Computed values

## aluminum (Al), thin film exposing the (0001) face, about 7 Å thick, with In for the outermost Al
DFT (r2SCAN) results
calculated band-gap energy: 0.0 eV

## ordered Hf0.5Zr0.5S2 [C2/m], two-dimensional (2D) nanosheet, 1 layer
PET-OMat-S+D3(BJ) (machine-learned potential) results
cleavage energy Ecl: 0.4 J m-2

## antimony trioxide (Sb2O3) [Pccn], (001)-oriented surface, 5.4 Å film
MACE-MPA-0 (machine-learned potential) results
E_surf: 0.6 J m-2

## Hf3MoN2 [Amm2]
LAK results
electronic density of states near the Fermi level (within about 0.4 eV): 0.422 states/eV per atom

## BiSbTe3 [C2/m]
PBE+D3(BJ) results
avg. interlayer spacing: 10.01 Å

## Na2ZrMoO6 [R3]
revTPSS results
remark: doubtful
reciprocal of the direction-averaged inverse hole effective mass: 3.275 m₀

## In2AlGaO6 [R3]
DFT (r2SCAN) results
volume per atom: 11 Å^3/atom

## MgHfTiO5 [Amm2]
r2SCANh results
calculated band-gap energy: 4.4 eV

## SnWO5 [Cm], Hf_Sn defect (site 2 of 3), 1 in 6
DFT (PBEsol) results
calculated largest energy gap near the Fermi level: 2.105 eV
calculated occupied-unoccupied gap: 2.105 eV

## alpha-GeSe [Pnma], neutral Ge interstitial, 32-atom cell, Se-rich
r2SCAN+rVV10 results
E_f: 2.5 eV

## scandium aluminate (ScAlO3) [R3c]
DFT (PBEsol) results
heat of formation: -3.3 eV atom⁻¹

## calcium cyanamide (CaCN2) [R-3m], (11-20)-oriented surface, 7.4 Å film
DFT-LDA results
calculated min. direct gap: 3.458 eV

## ordered Ge0.5Si0.5O2 [P-42_1m], (100)-oriented surface, 4.4 Å film
HSE06@PBE results
ionisation energy: 9.2 eV

## TiMo5 [P4/mmm]
EAM (force field) results
volume per atom: 16 Å^3/atom

## α-Sr2CrO4 [I4/mmm]
PBEsol+U results
electronic density of states near the Fermi level (within about 0.2 eV): 0.296 states/eV per atom
near-EF spin polarization: 99.88 %
max. atomic spin moment ms: 2.069 μ_B

## ordered Si2.5Ge0.5N4 [Pm]
DFT (PBEsol) results
volume per atom: 11 Å^3/atom

## ordered Al0.75In0.25As [P-43m]
HSE03 results
calculated band-gap energy: 1.8 eV

## 1T-platinum ditelluride, O_i× defect, 27-atom cell, Te-rich
PBE+D3(BJ) results
E_f: 0.1 eV

## Pd5PtGe3 [Amm2]
DFT (PBE) results
electronic density of states near the Fermi level (within about 0.4 eV): 0.251 states/eV per atom
energy relative to the composition-weighted average of Pd2Ge and Pt2Ge in their P-62m forms: -2.304 meV atom⁻¹

## CdAg3 [Pm-3m]
PET-OMat-S (machine-learned potential) results
alloy formation energy referenced to the Fm-3m phases of cadmium and silver: -60.29 meV atom⁻¹

## 6H-lead iodide, Te_I defect (site 3 of 6), 1 in 24
rVV10 results
net magnetic moment of the simulation cell (spin only): 1 μ_B
max. atomic spin moment ms: 0.305 μ_B

## Mn6TeSe5 [R32], V_Se× defect (site 2 of 2), 24-atom cell
DFT (PBE) results
average nearest-neighbor outward relaxation at the defect site: 0.212 Å
maximum displacement of a host atom from its unrelaxed position: 0.235 Å

## B3 zinc oxide, (110)-oriented surface, 8.2 Å film
DFT-LDA results
CBM depth below vacuum: 5.2 eV
experimental value: ZnO (wurtzite, P63mc): electron affinity 4.35 eV

## Hf2ZrTaSi8 [C222]
DFT (PBE) results
mean bond length at the Ta site for 14-fold coordination: 2.928 Å